Simulation summary

rhombohedral K2PbGeBr6 (R3, No. 146)
functional: DFT-PBEsol
V/N: 34.4 Å3/atom

NaPbSb (P4/nmm)
functional: DFT-r2SCAN
V/N: 34.2 Å3/atom

HgSnF6 (R-3)
functional: DFT-r2SCAN
V/N: 15.1 Å3/atom

trigonal SrBiAsO6 (P312, No. 149), under biaxial strain of -1.2% in the (0001) plane
functional: DFT-HSE06
V/N: 13.9 Å3/atom

monoclinic RuPSe (P2_1/c, No. 14)
functional: DFT-r2SCAN
V/N: 16.4 Å3/atom

tetragonal Sr2Ca2Ru4SiGe3 (I4mm, No. 107)
functional: PET-OMAD-S (machine-learned potential)
V/N: 21.1 Å3/atom

trigonal Hf3NbAl2C2 (P3m1, No. 156)
functional: r2SCAN+SOC
V/N: 15.9 Å3/atom

cubic PtPdAl2 (Fm-3m, No. 225)
functional: DFT (LDA)
V/N: 13.9 Å3/atom

orthorhombic SnSi5 (Imm2, No. 44)
functional: GFN1-xTB (tight binding)
V/N: 23.3 Å3/atom

tetragonal ZnCuSnSiAs4 (I-4, No. 82)
functional: DFT-HSE06
V/N: 22.8 Å3/atom

BaSrSn (F-43m)
functional: LC-ωPBE
V/N: 45.8 Å3/atom

CaAuZn2Si (I4mm)
functional: HISS
V/N: 19.0 Å3/atom